| Compound | Theory | Remark | Result |
|---|---|---|---|
| a-Ta18.6Ge6.2Si2.7W2.1O70.5 | r2SCAN+rVV10 | a learned potential made the glass | density 6.215 g/cm³; Young's modulus 77.959 GPa; mean coordination of the cations 5.120; mean bond length 1.884 Å; formation energy -2.698 eV/atom |
| a-GeTe (atomic ratio Ge:Te = 39:61) | r2SCAN+rVV10 | a learned potential made the glass | density 5.52 g/cm³ |
| a-GeAsSe (atomic ratio Ge:As:Se = 27:12:61) | r2SCAN+rVV10 | a learned potential made the glass | density 4.299 g/cm³; Young's modulus 17.626 GPa; mean coordination 2.643; mean bond length 2.401 Å; formation energy -0.153 eV/atom |
| a-Si–La–O–N (34 at.% Si, 7 at.% La, 20.1 at.% O and 38.9 at.% N) | r2SCAN+rVV10 | a learned potential made the glass | density 3.632 g/cm³; Young's modulus 137.163 GPa; mean coordination of the cations 4.508; mean bond length 1.953 Å; formation energy -1.795 eV/atom |
| a-GeAsSe (atomic ratio Ge:As:Se = 28:29:43) | r2SCAN+rVV10 | a learned potential made the glass | density 4.552 g/cm³; Young's modulus 23.788 GPa; mean coordination 2.840; mean bond length 2.434 Å; formation energy -0.084 eV/atom |
| a-Ti19.5Nb6.4Al4.7La3O66.4 | r2SCAN+rVV10 | a learned potential made the glass | density 4.37 g/cm³ |
| a-Ge2As3Se5 | r2SCAN+rVV10 | a learned potential made the glass | density 4.37 g/cm³ |
| amorphous Ge25Sn7Se41S27 | r2SCAN+rVV10 | a learned potential made the glass | density 3.798 g/cm³; Young's modulus 15.277 GPa; mean coordination 2.640; mean bond length 2.364 Å; formation energy -0.240 eV/atom |